According to r²SCAN+rVV10 with HSE06 band edges, Cl on O's site in Rb2(OH)Br in P21/m (in the growth that favours it most) has a ΔH_f (E_F = E_VBM + E_g/2) of 2.74 eV.